First-principles data

We ran Boltzmann equation in r²SCAN+U on tetragonal PtTiO4 [I41md, #109] (temperature: 300) and found that its mean lattice thermal conductivity in r2SCAN+U at 300 K is 18.2 W/(m K), its lattice thermal conductivity in its worst direction at 300 K by the Boltzmann equation in r2SCAN+U is 16.75 W/(m K), its ratio of the best direction's lattice thermal conductivity to the worst's at 300 K by the Boltzmann equation in r2SCAN+U is 1.26, its mean width of the phonons, as a share of their frequency, at 300 K by the Boltzmann equation in r2SCAN+U is 1.27 % and its share of the lattice thermal conductivity that is tunnelling between modes at 300 K by the Boltzmann equation in r2SCAN+U is 2.60 %.